Calculated properties

| Formula | Symmetry | System | Functional | Remark | Result |
|---|---|---|---|---|---|
| monoclinic InVO4 | C2/m | Hg substituting for In (site 1 of 2), 1 in 4 | PBEsol | - | calculated largest Eg near the Fermi energy 2.732 eV; calculated energy gap between occupied and unoccupied states 0.000 eV |
| monoclinic TiSbSe₄ | C2/m, no. 12 | - | rVV10 | - | electronic DOS in a window of about ±0.2 eV centered on the Fermi energy 0.499 states/eV per atom; Voigt–Reuss–Hill shear modulus 16.15 GPa; Young's modulus E in the Hill approximation 42.43 GPa; polycrystalline Poisson's ratio ν (Hill average) 0.313 |
| monoclinic Cu₂NiSnO₄ | P2/m, no. 10 | copper-site cadmium (CdCu) (site 1 of 2), on 1 of 8 sublattice sites | HSE06 | doubtful: the moment doesn't fit the electron count, so bands are partly filled on this k-mesh | calculated largest Eg near the Fermi energy 1.377 eV; calculated energy gap between occupied and unoccupied states 0.000 eV; net magnetic moment of the simulation cell (spin only) 8 μB; highest spin magnetic moment among all atomic sites 1.734 μB |
| tetragonal Li₂InSbSe₄(100) | I4̄m2, no. 119 | 13.9-Å-thick slab | BEEF-vdW | - | electronic DOS in a window of about ±0.2 eV centered on the Fermi energy 0.054 states/eV per atom |
| cubic Ca₆Mg₂O | Fm3̄m, no. 225 | oxygen-site chlorine (ClO), on 1 of 4 sublattice sites | HSE06 | - | electronic DOS in a window of about ±0.4 eV centered on the Fermi energy 0.586 states/eV per atom |
| Pd25Ge9 | P-3 | Au substituting for Pd (next to 3 Ge and 9 Pd), 1 in 25 | vdW-DF-cx | doubtful: it includes the strain energy of another functional's geometry | substitutional energy 0.55 eV |
| tetragonal Zr₄NbZn₃ | P4/mmm, no. 123 | - | r2SCAN | - | electronic DOS in a window of about ±0.4 eV centered on the Fermi energy 0.826 states/eV per atom |
| Mn2GeO4 | - | (010) film, about 14 Å thick | PBEsol | not the ground state | electronic DOS in a window of about ±0.2 eV centered on the Fermi energy 0.165 states/eV per atom; near-EF spin polarization 60.30 %; highest spin magnetic moment among all atomic sites 4.193 μB |
| rhombohedral Sb₂Se₂Te | R3̄m, no. 166 | antimony-site gallium (GaSb), on 1 of 26 sublattice sites | r2SCAN+D3(BJ) | - | substitutional energy -0.45 eV |
| cubic Cs₂NaVCl₆ | Fm3̄m, no. 225 | chlorine-site tellurium (Te(Cl)), dopant: Te, 16.7% | r2SCAN+SOC | - | electronic DOS in a window of about ±0.4 eV centered on the Fermi energy 0.125 states/eV per atom; net magnetic moment of the simulation cell (spin only) 1.024 μB; highest spin magnetic moment among all atomic sites 1.790 μB; maximum absolute local orbital moment 0.077 μB |
| MgLa3O | Pm-3m | - | AM05 | - | electronic DOS in a window of about ±0.4 eV centered on the Fermi energy 0.891 states/eV per atom |
| hexagonal Sc₃Cu₄Si₂(101̄0) | P6̄2m, no. 189 | 5.5-Å-thick slab | r2SCAN | - | work function Φ 3.46 eV |
| rhombohedral Ti₂Nb₂C₃N | R3̄m, no. 166 | - | SevenNet-0 (machine-learned potential) | - | formation energy per atom -0.95 eV/atom |
| YInO3 | P63cm | W substituting for Y (site 2 of 2), 1 in 6 | optB88-vdW | doubtful: the moment doesn't fit the electron count, so bands are partly filled on this k-mesh | net magnetic moment of the simulation cell (spin only) 1.691 μB; highest spin magnetic moment among all atomic sites 1.507 μB |
| rhombohedral dizirconium carbide(112̄0) | R3̄m, no. 166 | 5.0-Å-thick slab | PBEsol | - | electronic DOS in a window of about ±0.2 eV centered on the Fermi energy 1.020 states/eV per atom |
| hexagonal PbZnSe₂ | P6₃mc, no. 186 | lead-site bismuth (BiPb), on 1 of 8 sublattice sites | LAK | - | calculated largest Eg near the Fermi energy 0.986 eV; calculated energy gap between occupied and unoccupied states 0.000 eV |